Simulation summary

With PBEsol, we obtain for Li$_2$GaBO$_4$ in C2/m an average distance from the B site to its 6 nearest neighbors of 2.224 angstrom. With r2SCAN, we obtain for Sc$_3$InB$_2$N$_6$ in C2 an average distance from the B site to its 6 nearest neighbors of 1.871 angstrom. Calculations on Sc4InBN6 in Cm with PBEsol yield an average distance from the B site to its 6 nearest neighbors of 2.121 angstrom. With r2SCAN, we obtain for YScBN$_3$ in C2/m an average distance from the B site to its 6 nearest neighbors of 1.909 angstrom.